Simulation summary

hexagonal vanadium digermanide (VGe₂) [P6₂22] (-1% biaxial strain in the (0001) plane) was studied in r2SCAN meta-GGA, where its ΔE vs. the undeformed cell equals 3.288 meV/atom and its direction-averaged in-plane stress σip (positive for tension) equals -3.449 GPa.